Calculated properties

Task: estimate the r²SCAN+rVV10 result for one Br atom + pristine monolayer graphene (free-standing) (at its landing site).
Answer: distance d from the membrane midplane 3.10 angstrom, AIM atomic charge q(Br) -0.44 e, magnetic moment of Br inside the projector-augmented-wave sphere 0.34 μB, shortest guest–sheet Br–C distance 3.10 angstrom and maximum displacement of the membrane atoms 0.03 angstrom

Q: What does r²SCAN+rVV10 give for one Li atom on free-standing pristine graphene, at 2% biaxial tension (where it lands) (remark: this method missed its lab check)?
A: The vertical distance from the sheet midplane is 1.72 angstrom.